Calculated properties

Compound & Space group & Case & Method & Remark & Calculated electronic band gap [eV] & experimental value \\
\hline
monoclinic In$_3$Al$_3$P$_5$As & Cm & keeping the In$_3$Al$_3$P$_5$Sb lattice & PBEsol+D3 & - & 1.34 & - \\
NbPd & Pmma & on the lattice of VPd & HSE06 & - & 0.00 & - \\
rhombohedral AuAlS$_2$ & R-3m & under biaxial strain of +1% in the (0001) plane & HSE06 & - & 2.53 & - \\
RhCoPd2As2 & P-4m2 & - & PBEsol & - & 0.00 & - \\
cubic TiNiCuAl & F-43m & under biaxial strain of -1% in the (001) plane & HSE12s & - & 0.00 & - \\
hexagonal ordered Sn$_{0.5}$Ge$_{0.5}$ & P6$_3$mc & +1% [0001] uniaxial strain, lateral dimensions fixed & HSEsol & - & 0.00 & - \\
rhombohedral RbFeF$_6$ & R-3m & - & HSE06 & - & 4.02 & - \\
MgAg2GeS4 & P-42m & - & PBEsol & - & 0.52 & - \\
Cs2AgPBr6 & Fm-3m & - & GW (G0W0@r2SCAN) & - & 1.39 & - \\
orthorhombic TaSi$_2$ & Cmcm & keeping the HfSi$_2$ lattice & HSE06 & - & 0.00 & unstrained TaSi2 (P6222): band gap 0 eV (a metal, no gap) \\
orthorhombic Fr$_2$CaTe$_2$ & Ibam & - & PBEsol & - & 1.86 & - \\
hexagonal Al & P6/mmm & - & N12-SX & - & 0.00 & Al (Fm-3m): band gap 0 eV (a metal, no gap) \\
tetragonal FeGa$_2$Te$_4$ & P-42m & -3.6% [001] uniaxial strain, lateral dimensions fixed & PBEsol & not the ground state & 0.00 & - \\
monoclinic ordered Cs$_{0.2}$K$_{0.8}$H & C2/m & under biaxial strain of -1% in the (001) plane & sX-LDA & - & 3.19 & - \\
rhombohedral PdNiO$_2$ & R-3m & under biaxial strain of -0.5% in the (0001) plane & r2SCAN+SOC & - & 0.00 & - \\
orthorhombic MoPd$_3$ & Pmmn & - & r2SCAN & - & 0.00 & - \\